According to rev-vdW-DF2, a sheet of As3Se4 (R-3m) (1 layer) has an energy of cleavage of 0.36 J/m².
At the rVV10 level, a nanosheet of LaH2Cl (R-3m) (N = 3 layers) shows an energy of cleavage of 0.27 J/m².
At the rVV10 level, a sheet of SiBiTe3 (P-31m) (1 layer) shows an energy of cleavage of 0.34 J/m².
According to HSE06+D3, a nanosheet of HfSnSe4 (P2_1/m) (1L) has an energy of cleavage of 0.22 J/m².
According to r2SCAN+D3(BJ), a sheet of At2Br (C2) (4 layers) has an energy of cleavage of 0.22 J/m².
At the optPBE-vdW level, a nanosheet of HoSI (Pmmn) (1L) (remark: doubtful: the cells may be in different spin or electronic states, so their differences needn't come from the stated change) shows an energy of cleavage of 0.11 J/m².
At the r2SCAN+D3(BJ) level, a sheet of Hf5S8Se2 (C2/m) (2 layers) shows an energy of cleavage of 0.36 J/m².
At the rVV10 level, a nanosheet of Mo5S3Se7 (Cm) (1L) shows an energy of cleavage of 0.46 J/m².
At the HSE06+D3 level, a nanosheet of Hf3Zr2SSe9 (Cm) (1L) shows an energy of cleavage of 0.24 J/m².
According to SevenNet-0+D3(BJ) (machine-learned potential), a nanosheet of arsenic dioxide (Pnma) (1L) has an energy of cleavage of 0.78 J/m².
At the DFT-LDA level, a nanosheet of InSeF (C2/m) (1L) shows an energy of cleavage of 0.21 J/m².
At the r2SCAN+rVV10 level, a nanosheet of Co2AsTe2 (P6_3/mmc) (1L) shows an energy of cleavage of 0.40 J/m².
According to rVV10, a sheet of NpOI (P4/nmm) (1 layer) has an energy of cleavage of 0.35 J/m².
At the rVV10 level, a nanosheet of TiSnS3Se (Cm) (1L) shows an energy of cleavage of 0.35 J/m².
According to r2SCAN+D3(BJ), a nanosheet of cadmium(II) bromide (P6_3mc) (N = 4 layers) has an energy of cleavage of 0.21 J/m².
At the MACE-MPA-0+D3(BJ) (machine-learned potential) level, a nanosheet of titanium dichloride (Fmm2) (N = 3 layers) shows an energy of cleavage of 0.42 J/m².